Hf2Ir6B [Fm-3m]; DFT (r2SCAN); plasma frequency: 4.33 eV; root mean square (RMS) electron velocity on the Fermi surface: 5.64 ×10⁵ m/s; ρ$_{0λ}$ product: 15.0 ×10⁻¹⁶ Ω m²
CuZnP2O7 [P-1]; r2SCAN+U; formation energy from the elements: -2.10 eV atom⁻¹
CdInVF6 [C2]; r2SCAN+U; effective electron mass at 17° to the [101] direction: 10 m_0; effective electron mass in the b direction: 30 m_0; effective electron mass at 18° to the [10−1] direction: 31 m_0
CsYTe$_{4}$ [No. 125]; r2SCAN+rVV10; NN Te–Te separation: 2.80 Å; NN Y–Te separation: 3.20 Å; NN Cs–Te separation: 3.90 Å